Compound; Space group; System; Method; Remark; Result
gas-phase oxidative addition Ru(cymene) + NH3 → RuH(cymene)(NH2); -; cymene: p-cymene; PBE0-D3(BJ)//ωB97X-D3(BJ) (ωB97X-V for some structures); the same calculation in ωB97M-V missed its lab check on activation energies; activation enthalpy at 298 K (from separated reactants, singlet path) 14.5 kJ/mol
monoclinic hafnium oxide; -; arsenic-on-oxygen substitution (As_O), threefold O site, charge -1, As relaxed off the site, no free-carrier scattering, 1e20 defects/cm³, averaged over directions; r²SCAN + T-matrix and Boltzmann transport; "this method missed its lab check on dopants that give free carriers; the host's anharmonic force constants fit less well than usual"; lattice thermal conductivity at 300 K (with only the defect's mass change) 12.5 W/(m K)
gas-phase dissociative electron attachment e⁻ + GeH3(SMe) → GeH3⁻ + SMe; -; -; ωB97M-V//ωB97X-D3(BJ); not checked against measurements; thermochemical threshold energy at 0 K 1.48 eV
gaseous [MoMe5]2; -; -; PBE0-D3(BJ); a ground state's spin is unsure; energy of the triplet relative to the singlet 0.1 kJ/mol
gaseous SrF; -; name: strontium monofluoride; ωB97X-D3(BJ); -; "zero-point energy 0.030 eV; harmonic wavenumber 491 cm-1"
diamond cubic silicon; Fd-3m; selenium-selenium pair (Se_Si–Se_Si), net spin 1 μB at charge +1 and 0 μB at charge 0; DFT (r2SCAN); "depends on the cell's size; such values missed their lab check"; "relaxation energy (charge +1, from the geometry of charge 0) 0.01 eV; Huang Rhys factor (charge +1, from the geometry of charge 0) 0.56; effective phonon energy (charge +1, along the +1/0 configuration coordinate) 24 meV; relaxation energy (charge 0, from the geometry of charge +1) 0.01 eV; Huang Rhys factor (charge 0, from the geometry of charge +1) 0.54; effective phonon energy (charge 0, along the +1/0 configuration coordinate) 23 meV"
the reaction Ti(cyclo[CCHCHCHCH])(N(CH3)2)3* → Ti(N(CH3)2)3* + cyclo[CCHCHCHCH]* on Al-terminated γ-TiAl(110); -; -; harmonic transition-state theory on rev-vdW-DF2; "this method missed its lab check on barriers; a lower path, on which other bonds change too, may exist; the barrier may be too low, as DFT didn't follow the whole path"; "log10 of the forward rate constant in s⁻¹ (200 °C) 5.9; log10 of the forward rate constant in s⁻¹ (300 °C) 7.0; log10 of the forward rate constant in s⁻¹ (400 °C) 7.7; log10 of the backward rate constant in s⁻¹ (300 °C, per site at unit coverages) 1.6"
the gas-phase reaction Rh(iPr-amd)3 → Rh(iPr-amd)2 + iPr-amd; -; iPr-amd: N,N'-diisopropylacetamidinato; a collision-limit estimate on ωB97M-V//PBE0-D3(BJ); not checked against measurements; "log10 of an upper bound on the high-pressure rate constant in s⁻¹ (200 °C) -7.1; log10 of an upper bound on the high-pressure rate constant in s⁻¹ (300 °C) -1.7; log10 of an upper bound on the high-pressure rate constant in s⁻¹ (400 °C) 2.0"
the gas-phase dissociative electron attachment e⁻ + CH2=CMeCOOMe → CH3C(CH2)C(O)OCH2⁻ + H; -; parent molecule: methyl methacrylate; ωB97M-V//ωB97X-D3(BJ); not checked against measurements; thermochemical threshold energy at 0 K 3.58 eV
the reaction AlCl3F* → AlCl3* + F* on Al/Ir-terminated IrAl(110); -; -; optB88-vdW//rev-vdW-DF2; "the same calculation in rev-vdW-DF2 missed its lab check; a lower path, on which other bonds change too, may exist; only an estimate, as no saddle converged"; activation barrier from the adsorbed reactant 1.01 eV
the reaction HCN* → CN* + H* on Ni(111); -; -; optB88-vdW//rev-vdW-DF2; the same calculation in rev-vdW-DF2 missed its lab check; "activation barrier from the adsorbed reactant 1.08 eV; energy of the transition state relative to the gas-phase reactant -0.47 eV"
zinc telluride (ZnTe); F-43m; rhenium-on-zinc substitution (Re_Zn); r²SCAN+rVV10; this charge state isn't settled; "Bader charge of the Re atom (defect charge +2) 0.45 e; Bader charge of the Re atom (defect charge -1) 0.12 e; Bader charge of the Re atom (defect charge -2) 0.11 e"